{"compound": "gaseous Cr(CO)5(CNMe)⁺", "system": "doublet, cation of: pentacarbonyl(methyl isocyanide)chromium", "method": "ωB97X-D3(BJ)", "shortest center-to-ligand Cr-C distance [Å]": 1.972, "longest centre–ligand distance r_max(Cr–C) [Å]": 2.050, "θ_min(C–Cr–C) [degrees]": 85, "largest carbon–chromium–carbon bond angle [degrees]": 180}